Calculated properties

HSE06 on r2SCAN geometries gives an O atom (bonded to 2 Ga and 1 Zn; 3.00 Å from the defect) at an O vacancy (charge 0; the missing O was bonded to 2 Ga and 1 Zn; nearest metals Ga at 1.4 Å, Ga at 1.7 Å, Zn at 2.1 Å, Ga at 3.5 Å and Ga at 3.8 Å) in amorphous Ga-Zn oxide (Ga:Zn = 2:1) (remark: such values missed their lab check; a learned potential made the glass) a ¹⁷O C_Q of 5.21 MHz.
rev-vdW-DF2 on r2SCAN+rVV10 geometries gives the reaction Si-O + H2 → Si-H + H-O of one molecule with one Si-O bond in MgSiO3 with an amorphous structure (at one typical 1.73 Å bond of the attacked SiO4 unit, leaving O shared by 2 Si and 1 Mg, its other bonds at 94° and 158° to this one) (remark: barely checked against measurements; a learned potential made the glass; other bonds change too; probably about 0.2 eV too low, to judge by coupled cluster on molecules; the search is unsure in glasses with a metal; a higher saddle may lie on the way) a reaction barrier measured from the free molecule and the empty glass of 2.72 eV and an E_TS − E(lowest state of the molecule beside the bond) of 1.55 eV.
r2SCAN ΔSCF on r2SCAN+rVV10 geometries predicts that a C atom (bonded to 3 C, and to Pd of the surface) of intact adsorbed Ru(EtCp)2 on clean Pd(111) (areal coverage of 0.95 per square nanometer) (remark: its lab check passed, but had no case like this; partly dissociated, with a bond stretched by over 18%) has a BE(C 1s) relative to the Fermi edge with single-line experimental calibration of 284.01 eV.
binary-encounter-Bethe (BEB) theory on G0W0 levels//ωB97X-D3(BJ) gives gaseous SiH3(NH2) (name: aminosilane) (remark: not checked against measurements) an electron energy E_max at peak ionization cross section of 68 eV.
r2SCAN+rVV10 predicts that the reaction Zn-O + H2O → Zn-OH + H-O of one molecule with one Zn-O bond in ZnSnO3 with an amorphous structure (attack on Zn with 4 O ligands, at one bond of length 2 Å selected for a low TS, leaving O attached to 2 Zn and 1 Sn at 97° and 125° relative to the bond) (remark: a learned potential made the glass; other bonds change too; includes a lasting rearrangement of the glass) has a zero-point vibrational energy correction for the pre-reactive complex with respect to the separated molecule and glass of 0.13 eV, a transition-state ΔZPE with respect to the free molecule and the bare glass of 0.06 eV and a zero-point vibrational energy correction to the reaction energy (isolated molecule and bare glass as reactants) of 0.10 eV.
DFT (r2SCAN) gives S diffusion along the (11-24)[1-100] symmetric tilt grain boundary in hcp Ru (remark: this method missed its lab check; may depend on the cell's width) a migration energy of the substitutional sulfur–ruthenium vacancy complex along [22-4-3] of 1.57 eV.
r2SCAN+rVV10 predicts that the band of the symmetric C-H stretch of CH3 bonded to C (one mode per cell) at the reacting site after the step Hf-O-H* + ZnEt2 → Hf-O-ZnEt* + C2H6 (earlier: HfCl4 binds at O-H and loses Cl as HCl, then H2O replaces the grafted group's Cl with OH, releasing HCl (three times)) on α-cristobalite SiO2(101) with 4.9 single silanols per nm² (1.6 nm² cell) (remark: such values missed their lab check in r2SCAN+rVV10; the product may have lower forms) has a harmonic frequency of 2981 cm^-1, an anharmonic wavenumber estimated from a Morse potential of 2847 cm^-1 and an ω_harm (D in place of H) of 2147 cm^-1.
DD-PBE0 on HSE06 geometries predicts that the C–vacancy complex (C(Si)–Vac(Si)) in 3C-SiC (3C polytype, charge -1, spin 3/2, about Cs symmetry, nucleus: Si with 4 C at 1.83 to 1.94 Å, 3.51 Å from the atom with the most spin, mean of 2 alike) (remark: the isotropic part lacks core polarization) has a Fermi-contact hyperfine coupling a for silicon-29 of 7.63 MHz and an A_dip(²⁹Si) (A∥ = A_iso + 2A_dip) of -0.23 MHz.
r2SCAN+rVV10 predicts that the reaction Cd* + 2 F* + 2 SiH4(g) → Cd vacancy + CdH2(g) + 2 SiH3F(g) at a top Cd atom (originally bonded to 7 F) on CdF2(111) (periodic surface cell, 1.50 nm² in area) (remark: this method missed its lab check on which materials etch) has a ΔE_rxn per atom removed (overall reaction) of 2.94 eV.
DFT (r2SCAN) predicts that an O atom (neighbours Zn at 1.95 Å (which has 2 O), Zn at 2.06 Å (4 O), In at 2.23 Å (6 O), In at 2.28 Å (6 O); 3.77 Å from the defect) at an O vacancy holding one H (charge 0; as H on metal; the missing O was bonded to 1 In and 2 Zn; nearest metals Zn at 1.9 Å, In at 2.2 Å, Zn at 2.2 Å, In at 2.8 Å and Zn at 3.1 Å) in a-InGaZnO (In:Ga:Zn = 2:1:3) (remark: a learned potential made the glass; it may ionize in a larger cell; this form is never the stable one in HSE06) has a s-projected atomic spin population (PAW sphere) of 0.007 electrons and a p-orbital spin population in the atom's PAW sphere of 0.046 electrons.
r2SCAN-D4//ωB97X-D3(BJ) predicts that the gas-phase dissociative electron attachment e⁻ + ZrH(iPr)3 → Zr(iPr)3⁻ (rearranged) + H (remark: not checked against measurements) has a thermodynamic threshold (T = 0 K) of 2.83 eV.
RPBE//rev-vdW-DF2 predicts that the formation of ScI2* and I* from ScI3* on the Al/Sc-terminated Al3Sc(111) slab at an initial coverage of 10.3 Sc* per nm² (slab area 1.16 × 10⁻¹⁴ cm² per cell) (remark: the saddle has no imaginary mode on a rigid slab; may include the slab's own magnetism) has an E_a,app (from the gas-phase reactant) of -2.92 eV and a TS energy shift, covered minus clean surface, gas-referenced of -1.37 eV.
TASK on r2SCAN geometries gives cerium-doped cubic SrTiO3 (space group Pm-3m), 6.25% Sr-site substitution, 1.0×10²¹ cm⁻³ (neutral dopants arranged periodically, fixed undoped r2SCAN cell, without spin-orbit interaction) (remark: not checked against measurements; forms that distort the whole host were lower) an Ω_cell × rms electron–dopant matrix element M_kk′ for k and k′ 0.80 Å⁻¹ apart at 0.09 eV from the band edge of 12 eV Å³.
optB88-vdW//rev-vdW-DF2 gives the reaction CHC(O)O* → CO2* + CH* on Pt(111) (remark: the same calculation in rev-vdW-DF2 missed its lab check) a forward activation barrier from the adsorbed reactant of 0.73 eV.
a mean-field microkinetic model on rev-vdW-DF2 (worse than guessing on published processes) predicts that thermal ALD Rh on Rh(211), pulse sequence [RhCl(PF3)2]2 → NH3 (doses: 10 Pa for 2 s then 100 Pa for 10 s, with 5 s purges) (remark: this model missed its lab check; every site acts as a step edge in the model; self-limited growth, with solid Rh2P favoured; not yet steady) has a net number of Rh atoms deposited per unit area per cycle at 300 °C of 2.7 atoms/nm².
DD-PBE0 on HSE06 geometries predicts that Re on Al's site in wurtzite AlN [P63mc] (charge -1, spin 5/2, about C3v symmetry, nucleus: Al with 4 N at 1.88 to 1.90 Å, 5.3 Å from the atom with the most spin, mean of 6 alike) has a quadrupole coupling constant C_Q(²⁷Al) of 2.06 MHz and an atomic spin population (Voronoi partitioning) of 0.003 electrons.
RPBE//rev-vdW-DF2 predicts that COOH* on Ir(111) with C5H5 preadsorbed at 1.9 nm⁻² (slab area 1.61 × 10⁻¹⁴ cm² per cell) (remark: the same calculation in rev-vdW-DF2 missed its lab check on clean surfaces; the layer has a lower arrangement that the search missed; the clean surface's cell may differ in width) has a coverage-induced change in adsorption energy from the clean surface (positive if weaker) of 0.12 eV.
PBE0-D3(BJ)//ωB97X-D3(BJ) predicts that the entrance-channel complex of the gas-phase ZrCl4 + Ga(CH3)3 → Zr(CH3)Cl3 + Ga(CH3)2Cl exchange reaction (total electron spin 0) (remark: not checked against measurements) has a ΔH(298 K) relative to separated reactants of -39.1 kJ mol⁻¹.
r2SCAN-D4/SMD//B3LYP-D4 gives the Hf-O bond of Hf(OH)3-OTi(OH)3 (model cluster of doped or mixed HfO2) cleaved in water by HCl (3 additional explicit water molecules, 1 M preassociated etchant, incoming ligand binds to the metal first) (remark: this method missed its lab check; the metal has fewer neighbors than in many solids, so may react far more easily than its film; the metal may hold too few waters; ωB97M-V's barriers on metals are below measured ones; forms with a further bridge, which can be much lower, were left out) an overall free-energy barrier ΔG‡ (25 °C, largest climb from the reactants or any earlier minimum) of 64.8 kJ mol⁻¹ and a per-bond log10 TST rate (rate in s⁻¹) for 1 M preassociated etchant at T = 25 °C of 1.4.
HSE06 (partly with r2SCAN force constants) + T-matrix and Boltzmann transport gives Co at the Si position (Co(Si)) in zinc blende GeSi (modeled as ordered, uncharged defect, 1 unpaired e⁻) (remark: the same calculation in r2SCAN missed its lab check; leaves out scattering by the defect's spin or reorientation; rough, as it's largely extrapolated to long waves; rough, as its electronic state depends on the k-points; the real, disordered material conducts heat much less well) a phononic thermal conductivity at 300 K with 1 × 10²¹ defects per cubic centimetre of 9.55 W/mK.
LAK on r2SCAN geometries predicts that Si-doped anatase TiO2 (I41/amd) with 6.25% of the Ti sites substituted (1.8×10²¹ cm⁻³) (neutral dopants arranged periodically, fixed undoped r2SCAN cell, without spin-orbit interaction) (remark: not checked against measurements) has an Ω_cell × rms electron–dopant matrix element M_kk′ for k and k′ 0.66 Å⁻¹ apart at 0.12 eV from the band edge of 25 eV Å³.
r2SCAN+rVV10 gives Mg at the Cd position (Mg(Cd)) in CdTe a Bader charge on Mg for defect charge state q = 0 of 1.60 e.
DFT (r2SCAN) gives an O atom (bonded to 2 Ga and 1 Zn; 3.60 Å from the defect) at interstitial H (charge -1; as H on metal; nearest metals Ga at 1.6 Å, Zn at 2.0 Å, Ga at 3.1 Å, Zn at 3.1 Å and Zn at 3.2 Å) in amorphous Ga-Zn oxide (Ga:Zn = 5:1) (remark: such values missed their lab check; a learned potential made the glass; usually not the lowest form at this charge; includes a lasting rearrangement of the glass) a ¹⁷O C_Q of 5.22 MHz and a quadrupolar asymmetry parameter η_Q of 0.55.
PBEsol on HSE06 geometries predicts that the N–P complex (N(O)–P(Si)) in ZrSiO4 [I4_1/amd] (charge +1, spin 1/2, about Cs symmetry, nucleus: O with 1 Si at 1.63 Å and 2 Zr at 2.12 to 2.32 Å, 2.82 Å from the atom with the most spin, mean of 2 alike) has a ¹⁷O isotropic hyperfine coupling constant of -5.90 MHz, an axial component of the ¹⁷O hyperfine tensor, (A∥ − A_iso)/2 of -5.53 MHz and an atomic spin population (Voronoi partitioning) of 0.034 electrons.
HISS gives Mn on Mg's site in MgO [Fm-3m] (net spin 3 μB at charge +2 and 4 μB at charge +1) a ΔQ (+2/+1) of 1.68 amu^½ Å and a ΔR_max between charge states +2 and +1 of 0.24 Å.
PBE0-D3(BJ) on r2SCAN+rVV10 geometries gives the reaction Si-H + HBr → Si-Br + H2 of one molecule with one Si-H bond in hydrogenated amorphous silicon (a-Si:H) containing 10% hydrogen (H12Si108 supercell) (one 1.5 Å bond taken for a low-energy product, attacked Si (1 H and 3 Si neighbours) and leaving H (1 Si neighbours)) (remark: barely checked against measurements; a learned potential made the glass; some cells of the glass have a lower form; probably about 0.2 eV too low, to judge by coupled cluster on molecules) a reaction barrier measured from the free molecule and the empty glass of 0.83 eV.
LDA on r2SCAN+rVV10 geometries predicts that a shorted capacitor of polar (Pca21) Hf0.5Zr0.5O2 (001) between N-ended WN(0001) electrodes (8 cation planes thick, ordered alloy, NiAs-type WN strained to fit the film, abrupt single-domain model, polarization counted from cubic fluorite) (remark: not checked against measurements; the electrode is strained by up to 7.2%; the relaxation didn't fully converge; an electrode reconstructed) has an E_⊥ in the film (normal to the film plane, negative if opposing P) of 10.2 MV/cm.
DFT (r2SCAN) gives the O–S complex (O(N)–S(N)) in BN [F-43m] (net charge 0 e) (remark: such values missed their lab check, which had only other elements) an initial-state shift in B 1s core-electron binding energy (ΔCEBE) from its perfect-crystal value, for a single atom 1.5 Å from the defect center of -1.43 eV, an initial-state B 1s core-level shift (CLS) in binding energy vs. pristine bulk, mean over 2 atoms 1.9 Å from the defect centre of 0.52 eV, a B 1s binding energy shift from the defect-free crystal in the initial-state approximation, for one atom 2.2 Å from the defect centre (lower value of 2 site types at this distance) of -0.82 eV, an average initial-state B 1s core-level shift (CLS, binding-energy scale) from pristine bulk for 2 atoms in the shell 2.2 Å from the defect center, higher in value of the shell's 2 environments of 0.28 eV, an initial-state shift in B 1s core-electron binding energy (ΔCEBE) from its perfect-crystal value, for a single atom 3.1 Å from the defect center of 0.29 eV and an initial-state B 1s core-level shift (CLS) in binding energy vs. pristine bulk, mean over 2 atoms 3.9 Å from the defect centre of -0.58 eV.
r2SCAN+rVV10//rev-vdW-DF2 predicts that Co(CO)3(NO)(a) → Co(CO)2(NO)(a) + CO(a) on Si-terminated CoSi2(111) with 3.6 adsorbed CO per nm² (slab area 1.12 × 10⁻¹⁴ cm² per cell) (remark: the same calculation in rev-vdW-DF2 missed its lab check on clean surfaces' barriers; any barrier to entering the layer is left out) has an E_a,app (from the gas-phase reactant) of -0.20 eV.
HISS + one-dimensional multiphonon theory with HSE06 coupling predicts that La on Zr's site next to a vacancy of O in HfZrO4 [Pc] (on the O site with 1 Hf + 2 Zr neighbours at a mean 2.11 Å, net spin 0 μB at charge +1 and 1 μB at charge 0) (remark: such values missed their lab check badly, and real capture can be far faster) has a direct nonradiative multiphonon electron capture cross section at T = 300 K, initial charge state +1 of 4.3e-15 cm².
PBE0-D3(BJ)/SMD//B3LYP-D4 predicts that the aqueous cleavage of the Si-N bond of Si(NH2)3-N(CH3)SiH3 (a cluster model of SiCN) by water (3 further explicit waters, in pure water, associative path) (remark: this method missed its lab check) has an Int3 adduct free energy vs. free reactants (25 °C) of 3.9 kJ mol⁻¹, a ΔG(separated reactants → adduct Int4) at 25 °C of 28.7 kJ mol⁻¹ and a Gibbs energy change from the separated reactants to the fifth transition state (Si–N bond rupture) at 25 °C of 34.6 kJ mol⁻¹.
HSE06 ΔSCF on r2SCAN+rVV10 geometries predicts that a Cl atom (bonded to In of the surface; accepting an H bond from O) of reacted HCl (split into Cl (on In) and H (on O)) on OH-terminated bixbyite In2O3(111) with a bridging OH density of 3.4 nm⁻² (areal coverage of 0.56 per square nanometer) (remark: not checked against measurements; other products may be lower) has a Cl 2p3/2 core-electron binding energy shift (ΔCEBE) relative to Cl bound to H in an isolated HCl molecule of -4.56 eV.